First-principles data

antiperovskite Sr3SnO in Pm-3m; MS0; formation energy -1.59 eV atom⁻¹